crystal & space group & system & theory & remark & result \\
\hline
HfZrO4 & Pc & Mg on Hf's site next to Sr on Hf's site, polar orthorhombic phase, Hf and Zr in alternate (001) planes, charge -1, spin 1/2, about C1 symmetry & r2SCAN on HSE06 geometries & this charge is never the stable one & summed spin population Σρ(Hf) 0.00 electrons; summed spin population Σρ(Mg) 0.00 electrons; summed spin population Σρ(O) 1.01 electrons; summed spin population Σρ(Sr) 0.01 electrons; summed spin population Σρ(Zr) -0.01 electrons \\
m-hafnium dioxide & - & niobium substitutional on hafnium next to the nitrogen interstitial, spin-1/2 center with charge +1 and roughly C1 symmetry & PBEsol on HSE06 geometries & this charge is never the stable one & summed spin population Σρ(Hf) 0.03 electrons; summed spin population Σρ(N) 0.48 electrons; summed spin population Σρ(Nb) -0.01 electrons; summed spin population Σρ(O) 0.51 electrons \\